Q: What does DFT (PBEsol) give for InGaAl2P4 (R3m) (-0.75% biaxial strain in the (10-10) plane)?
A: The strain energy is 1.258 meV/atom and the mean in-plane stress (negative in compression) is -1.208 GPa.

Q: What does PET-OMat-S (machine-learned potential) give for akimotoite (magnesium metasilicate) (R-3) (+1% uniaxial strain along [0001])?
A: The strain energy is 0.902 meV/atom and the uniaxial tensile stress (negative in compression) is 3.147 GPa.

Q: What does PET-OMat-S (machine-learned potential) give for Ba<sub>2</sub>BiSbZn (Ima2) (-1.2% biaxial strain in the (100) plane)?
A: The strain energy is 2.306 meV/atom and the mean in-plane stress (negative in compression) is -0.840 GPa.

Task: estimate the DFT (PBEsol) result for Ge<sub>6</sub>SiSn (P3m1) (+1.5% uniaxial strain along [0001]).
Answer: strain energy 2.198 meV/atom and uniaxial tensile stress (negative in compression) 1.942 GPa

Q: What does SCAN give for GeSi (P3m1) (+1.5% uniaxial strain along [0001], other dimensions held)?
A: The strain energy is 3.430 meV/atom and the uniaxial tensile stress (negative in compression) is 2.986 GPa.

Q: What does CHGNet 0.3.0 (machine-learned potential) give for an isolated sheet of MoS<sub>5</sub>SeW<sub>2</sub> (+1% uniaxial strain along a shortest lattice vector, other dimensions held)?
A: The strain energy is 0.840 meV/atom and the 2D uniaxial stress σ (positive in tension) is 0.881 N/m.

Task: estimate the SevenNet-l3i5 (machine-learned potential) result for Hf<sub>2</sub>O<sub>8</sub>SiSn (I-4m2) (-1% biaxial strain in the (100) plane).
Answer: strain energy 3.393 meV/atom and mean in-plane stress (negative in compression) -4.541 GPa

Task: estimate the PET-OMAD-S (machine-learned potential) result for HfO<sub>8</sub>Zr<sub>3</sub> (I-42m) (+1.6% biaxial strain in the (110) plane).
Answer: strain energy 4.784 meV/atom and mean in-plane stress (negative in compression) 4.050 GPa

Task: estimate the DFT (PBE) result for Al<sub>4</sub>AsP<sub>2</sub>Sb (Pmm2) (+1.5% uniaxial strain along [100]).
Answer: strain energy 1.672 meV/atom and uniaxial tensile stress (negative in compression) 1.530 GPa

Q: What does MACE-MPA-0+D3(BJ) (machine-learned potential) give for rutile titanium(IV) oxide (P4<sub>2</sub>/mnm) (-0.75% biaxial strain in the (001) plane)?
A: The strain energy is 1.282 meV/atom and the mean in-plane stress (negative in compression) is -2.640 GPa.

Task: estimate the DFT (PBEsol) result for N<sub>2</sub>S<sub>2</sub>SiV<sub>2</sub> (P-6m2) (-2.4% biaxial strain in the (0001) plane).
Answer: strain energy 22.88 meV/atom and mean in-plane stress (negative in compression) -14.06 GPa

Task: estimate the MACE-MPA-0 (machine-learned potential) result for caesium germanium iodide (R3m) (-0.5% biaxial strain in the (11-20) plane).
Answer: strain energy 0.149 meV/atom and mean in-plane stress (negative in compression) -0.103 GPa

Q: What does MACE-MPA-0 (machine-learned potential) give for ZrSiS (P4/nmm) (+1% biaxial strain in the (001) plane, other dimensions held)?
A: The strain energy is 4.111 meV/atom and the mean in-plane stress (negative in compression) is 3.817 GPa.

Q: What does PET-OMAD-S (machine-learned potential) give for dyscrasite (Ag<sub>3</sub>Sb) (Pmm2) (+0.5% biaxial strain in the (001) plane)?
A: The strain energy is 0.227 meV/atom and the mean in-plane stress (negative in compression) is 0.382 GPa.

Task: estimate the WC result for 2H-CuGaO2 (P63/mmc) (-1.5% biaxial strain in the (0001) plane).
Answer: strain energy 4.276 meV/atom and mean in-plane stress (negative in compression) -4.463 GPa

Task: estimate the DFT (PBEsol) result for Cl<sub>6</sub>Cs<sub>2</sub>PbSn (P4/mmm) (-2% biaxial strain in the (001) plane).
Answer: strain energy 7.026 meV/atom and mean in-plane stress (negative in compression) -1.509 GPa

Task: estimate the DFT (PBEsol) result for ScInO3 (P63/mmc) (+3% biaxial strain in the (10-10) plane, other dimensions held) (remark: doubtful).
Answer: strain energy 22.39 meV/atom

Task: estimate the SevenNet-0 (machine-learned potential) result for HfWN2 (P-6m2) (+2.4% biaxial strain in the (0001) plane, other dimensions held).
Answer: strain energy 16.78 meV/atom and mean in-plane stress (negative in compression) 9.326 GPa

Task: estimate the PET-OMat-S (machine-learned potential) result for alpha-sodium aluminum dioxide (R-3m) (-1% uniaxial strain along [1-100]).
Answer: strain energy 0.916 meV/atom and uniaxial tensile stress (negative in compression) -2.962 GPa

Q: What does DFT (PBEsol) give for GeSnTe<sub>2</sub> (Cm) (+3.6% shear strain between [001] and [010])?
A: The strain energy is 4.293 meV/atom and the shear stress τ is 1.332 GPa.

Q: What does MACE-MPA-0 (machine-learned potential) give for AlS<sub>4</sub>Ta (Cmmm) (+2% uniaxial strain along [100], other dimensions held)?
A: The strain energy is 5.122 meV/atom and the uniaxial tensile stress (negative in compression) is 3.896 GPa.

Task: estimate the PBE+D3(BJ) result for wurtzite-derived zinc silicon nitride (-1.5% uniaxial strain along [010]).
Answer: strain energy 2.067 meV/atom and uniaxial tensile stress (negative in compression) -4.296 GPa

Q: What does GFN1-xTB (tight binding) give for α-Sn (Fd-3m) (+1.6% uniaxial strain along [001])?
A: The strain energy is 0.993 meV/atom and the uniaxial tensile stress (negative in compression) is 0.570 GPa.

Q: What does DFT (PBE) give for NbAl5 (P6322) (+0.8% uniaxial strain along [0001])?
A: The strain energy is 0.343 meV/atom and the uniaxial tensile stress (negative in compression) is 0.989 GPa.